Simulation summary

Rb₃As (space group Fm-3m, cubic) was studied in r²SCAN+rVV10, where its net magnetization equals 0.00 μB/atom.

Ba₃Hf₃O₆(BO₃)₂ (space group P-62m, hexagonal) was studied in r2SCAN, where its net magnetization equals 0.00 μB/atom.

IrTeCl (space group Pmn2₁, orthorhombic) was studied in r²SCAN+D4, where its net magnetization equals 0.00 μB/atom.

stishovite (SiO₂) (space group P4₂/mnm, tetragonal) was studied in r2SCAN, where its net magnetization equals 0.00 μB/atom.

Within r2SCAN, Gd₂CuP₂ (space group P6₃/mmc, hexagonal) is found to have a net magnetization of 0.00 μB/atom.

Within r2SCAN, CaFe₂Ge₂ (space group C2/m, monoclinic) is found to have a net magnetization of 0.00 μB/atom.

Within r²SCAN+rVV10, Rb₂OsO₂Br₄ (space group I4/mmm, tetragonal) is found to have a net magnetization of 0.00 μB/atom.

Ni₃(BO₃)₂ (space group Pnnm, orthorhombic) was studied in r²SCAN+U, where its net magnetization equals 0.00 μB/atom.